trigonal MgHgZnS3 in P3m1, #156, (11-20) facet, 7.9 Å film | DFT-LDA | ionisation energy: 6.24 eV